Computed values

ωB97X-D3(BJ) predicts that gaseous SnH3Br⁺ (doublet, cation of: bromotrihydridotin) has a Sn–H distance (center to ligand) of 1.678 Å, a d(Sn–Br) of 2.703 Å, a narrowest Br–Sn–H angle of 92 °, a maximum bond angle θ(Br-Sn-H) of 98 °, a smallest hydrogen–tin–hydrogen angle of 118 ° and a ∠(H–Sn–H)_max of 120 °.

ωB97X-D3(BJ) predicts that gaseous SnH3(SMe)⁺ (doublet, cation of: trihydrido(methanethiolato)tin) has a Sn–H distance (center to ligand) of 1.678 Å, a d(Sn–S) of 2.541 Å, a smallest hydrogen–tin–hydrogen angle of 116 °, a ∠(H–Sn–H)_max of 118 °, a narrowest H–Sn–S angle of 99 ° and a maximum bond angle θ(H-Sn-S) of 101 °.

ωB97X-D3(BJ) predicts that gaseous SnH3(NCO) (name: trihydrido(isocyanato)tin) has a Sn–H distance (center to ligand) of 1.693 Å, a d(Sn–N) of 2.022 Å, a H-Sn-H bond angle of 113 °, a narrowest H–Sn–N angle of 105 ° and a maximum bond angle θ(H-Sn-N) of 107 °.